DFT results

At the r2SCAN's bands fitted to HSE06's (with spin-orbit coupling) level, PbLi₂SiS₄ in I-42m shows an energy gap Eg of the band structure used, at the HSE06+SOC level of 2.14 eV.
According to r2SCAN's bands fitted to HSE06's (with spin-orbit coupling), UK₂O₄ in I4/mmm has an energy gap Eg of the band structure used, at the HSE06+SOC level of 3.20 eV.
At the r2SCAN's bands fitted to HSE06's (with spin-orbit coupling) level, Sr4SbI5 in C2/m shows an energy gap Eg of the band structure used, at the HSE06+SOC level of 2.09 eV.
According to r2SCAN's bands fitted to HSE06's (with spin-orbit coupling), CuBeGaSe3 in C2221 (temperature: 600, bands: hse06, carriers: electrons, doping: 19) has an energy gap Eg of the band structure used, at the HSE06+SOC level of 2.09 eV.
At the r2SCAN's bands fitted to HSE06's (with spin-orbit coupling) level, hexagonal antiperovskite BiBa₃N shows an energy gap Eg of the band structure used, at the HSE06+SOC level of 1.02 eV.
According to r2SCAN's bands fitted to HSE06's (with spin-orbit coupling), rocksalt CdS in Fm-3m has an energy gap Eg of the band structure used, at the HSE06+SOC level of 1.23 eV.
At the r2SCAN's bands fitted to HSE06's (with spin-orbit coupling) level, SrBiO3 in R3 shows an energy gap Eg of the band structure used, at the HSE06+SOC level of 2.90 eV.
According to r2SCAN's bands fitted to HSE06's (with spin-orbit coupling), CdCu₂SiTeS₃ in Cm has an energy gap Eg of the band structure used, at the HSE06+SOC level of 1.70 eV.